crystal & method & remark & result \\
\hline
P63mc GaN(11-20) on Pbca HfO2(011) & r²SCAN+rVV10 & - & work of separation 1.60 J/m²; shortest distance across 1.88 Å; interface dipole 0.619 eV \\
trigonal MgI2(0001)/tetragonal SnO2(101) interface & r²SCAN+rVV10 & - & work of separation 0.281 J/m²; shortest distance across 3.14 Å; interface dipole -0.645 eV \\
P4/mmm FePt(001) on I-4 ZnGa2Se4(001), fit 3 & r²SCAN+rVV10 & this method failed a lab check: work of separation & work of separation 2.66 J/m² \\
I4/mcm V5Si3(101) on P63/mmc Ru(0001), fit 2 & r²SCAN+rVV10 & - & work of separation 5.36 J/m²; shortest distance across 2.38 Å; contact potential -0.750 eV \\